DFT results

Cu replacing Si at the (110) twin boundary in NiSi with the MnP structure, on the most open Si site of the GB, 1 solute/0.68 nm²
functional: r2SCAN
remark: not checked against measurements
impurity segregation energy with respect to a substitutional lattice site in bulk NiSi (negative if bound): -0.03 eV

Cl substituting for Si at the coincidence interface of Pnma NiSi(010) with two sheets of graphene, solute coverage of one atom per 1.13 nm², surface unit cells matched 4:21, relative rotation 12.6°, 2.4% and 1% strain on graphene
functional: r2SCAN+rVV10
remark: not checked against measurements; an idealized interface, with no sites tried inside the graphene; the solute relaxes over 1 Å off that site
impurity segregation energy at the most favourable site with respect to a substitutional lattice site in bulk NiSi (negative = exothermic): -3.60 eV